| compound | symmetry | system | theory | remark | result |
|---|---|---|---|---|---|
| CoCu2PbSe4 | Fmm2, orthorhombic | - | MACE-MPA-0 (machine-learned potential) | - | volume 23.7 Å³ per atom |
| wurtzite SeZn | P63mc, hexagonal | W-for-Zn substitution, 1 out of 18 | mBJ | - | net spin moment of the cell 4 μB; largest spin moment on one atom 3.028 μB |
| AlSi2Y | P-3m1, trigonal | (10-11) surface, thickness t = 6.7 Å | r2SCAN+SOC | doubtful: it includes the strain energy of another functional's geometry | surface energy 1.45 J/m² |
| Ag4O4STe | P213, cubic | Fe-for-Ag substitution (6-fold site), 1 out of 16 | OFR2 | doubtful: the moment doesn't fit the electron count, so bands are partly filled on this k-mesh | net spin moment of the cell 3.25 μB; largest spin moment on one atom 3.030 μB |
| Ag5Al | Cmmm | neutral Ag vacancy (site 1 of 3), 36-atom cell | r2SCAN | doubtful | density of states within about 0.4 eV of the Fermi level 0.296 states/eV per atom |
| AlBaGaTe4 | - | (100) surface slab, film thickness ~8 Å, plane indexed on the ordered lattice | PBEsol+D3 | - | electron affinity 3.72 eV |
| ordered Cd0.8Zn0.2S | R3m, rhombohedral | - | HSE06 | - | lattice constant a 4.092 Å; lattice constant c 50.40 Å; density 4.604 g/cm³; mean distance to the nearest neighbour 2.486 Å; shortest distance between two atoms 2.342 Å |
| Sc2Se3 | R-3c, rhombohedral | - | OFR2 | - | electron effective mass 1.10 electron masses |